First-principles data

[GLLB-SC] tin(IV) sulfide (SnS2) (No. 87): hole mass (harmonic mean over directions) = 0.854 m_e
[PBE] BiNaCs2I6 (No. 225) (remark: doubtful): hole mass (harmonic mean over directions) = 1.063 m_e
[PBEsol] HfCs2S3 (No. 11), -2.25% strain applied along the [001] axis (remark: doubtful): hole mass (harmonic mean over directions) = 0.809 m_e
[LAK] ScCsRb2F6 (No. 87), (110)-plane biaxial strain: -2.4% (remark: doubtful): hole mass (harmonic mean over directions) = 3.538 m_e
[PBE+D3(BJ)] AlGa3B4N4P4 (P-6m2), +2% biaxial strain in the (0001) plane (remark: doubtful: the gap is so narrow that the bands may be inverted): hole mass (harmonic mean over directions) = 0.258 m_e
[rev-vdW-DF2] ordered Sn0.75Ge0.25Se (No. 6), (001) in-plane biaxial strain of +1%, no out-of-plane cell relaxation: hole mass (harmonic mean over directions) = 0.361 m_e, energy relative to the unstrained cell = 1.297 meV/atom, mean in-plane stress, positive in tension = 0.843 GPa
[PBEsol] chromium disilicide (CrSi2) (No. 181), -1.2% strain applied along the [0001] axis: hole mass (harmonic mean over directions) = 1.050 m_e, energy relative to the unstrained cell = 2.094 meV/atom, uniaxial stress, positive in tension = -4.885 GPa [experimental value: unstrained CrSi2 (C40, P6222): hole mass = 5 m_e (density-of-states, approximate)]
[LDA] Ti2ZrHfO8 (No. 3) (remark: doubtful): hole mass (harmonic mean over directions) = 1.633 m_e
[PBE] SrSnHfZrO6 (R3m), -1.5% biaxial strain in the (0001) plane: hole mass (harmonic mean over directions) = 1.181 m_e, energy relative to the unstrained cell = 5.865 meV/atom, mean in-plane stress, positive in tension = -4.116 GPa
[r2SCAN] Hg3Al2S6 (R3): hole mass (harmonic mean over directions) = 0.703 m_e
[PBE] ordered Ga0.5Al0.5Sb (No. 26): hole mass (harmonic mean over directions) = 0.083 m_e, shear modulus (Hill average) = 28.82 GPa, Young's modulus (Hill average) = 71.90 GPa
[PBE] ZnSr2S3 (No. 62): hole mass (harmonic mean over directions) = 0.633 m_e
[RPBE] Na6AsPO8 (P23), at 2.5 GPa (remark: doubtful): hole mass (harmonic mean over directions) = 4.575 m_e
[PBEsol] scandium aluminate (ScAlO3) (No. 12): hole mass (harmonic mean over directions) = 1.988 m_e
[PBE] ZrHfPb2O6 (No. 123) (remark: doubtful): hole mass (harmonic mean over directions) = 0.453 m_e
[PBE+U] SnTi2Ba3O9 (No. 65) (remark: doubtful): hole mass (harmonic mean over directions) = 1.145 m_e
[WC] HfZnO3 (R32), +2.25% uniaxial strain along [0001]: hole mass (harmonic mean over directions) = 1.703 m_e
[PBE] Te2Ta2O9 (No. 43) (remark: doubtful): hole mass (harmonic mean over directions) = 1.482 m_e
[PBE] silicon dioxide (SiO2) (No. 182), (11-20) in-plane biaxial strain of +1.5%, no out-of-plane cell relaxation (remark: doubtful): hole mass (harmonic mean over directions) = 1.737 m_e
[rSCAN] YKS2 (No. 166): hole mass (harmonic mean over directions) = 0.596 m_e
[PBEsol] ordered AlP0.8As0.2 (No. 82): hole mass (harmonic mean over directions) = 0.326 m_e, shear modulus (Hill average) = 44.41 GPa, Young's modulus (Hill average) = 113.2 GPa, elastic constant C11 = 133.9 GPa, elastic constant C12 = 53.87 GPa
[vdW-DF2] ScYN2 (No. 123) (remark: doubtful: the gap is so narrow that the bands may be inverted): hole mass (harmonic mean over directions) = 0.362 m_e
[GLLB-SC] Al2PSb (R3m), -3% uniaxial strain along [0001], other dimensions held: hole mass (harmonic mean over directions) = 0.259 m_e
[r2SCAN] PbCdSTe (No. 160): hole mass (harmonic mean over directions) = 0.458 m_e
[rev-vdW-DF2] Na6Cl5Br (Cmmm), -1.5% biaxial strain in the (010) plane: hole mass (harmonic mean over directions) = 1.291 m_e
[PBEsol] Sn2ZnMgO6 (No. 146): hole mass (harmonic mean over directions) = 2.028 m_e, shear modulus (Hill average) = 63.47 GPa, Young's modulus (Hill average) = 167.6 GPa, elastic constant C11 = 289.1 GPa, elastic constant C12 = 135.8 GPa
[rev-vdW-DF2] WMoSSe3 (P3m1), +3% shear strain between [1-100] and [11-20]: hole mass (harmonic mean over directions) = 0.925 m_e, energy relative to the unstrained cell = 4.257 meV/atom, shear stress = 2.286 GPa
[PBE] Au3CsO2 (No. 164), (10-10)-plane biaxial strain: -1.5%: hole mass (harmonic mean over directions) = 0.604 m_e, energy relative to the unstrained cell = 0.638 meV/atom, mean in-plane stress, positive in tension = -0.162 GPa
[PBE] ZnSc2O4 (No. 160): hole mass (harmonic mean over directions) = 1.033 m_e
[RPBE] Ba2SrSn3O9 (Cmmm) (remark: doubtful): hole mass (harmonic mean over directions) = 1.017 m_e
[PW91] CuPt-ordered In0.5Al0.5P (No. 160), (0001) in-plane biaxial strain of -3.6%, no out-of-plane cell relaxation: hole mass (harmonic mean over directions) = 0.286 m_e
[r2SCAN] SnZrSr2O6 (No. 123), with the lattice vectors of Ba2ZrSnO6 (remark: doubtful): hole mass (harmonic mean over directions) = 1.206 m_e